Simulation summary

Calculations on the Sc-Ta compound ScTa$_5$ (space group P-62m, no. 189) with TM yield an average volume per atom of 19 Å³/atom.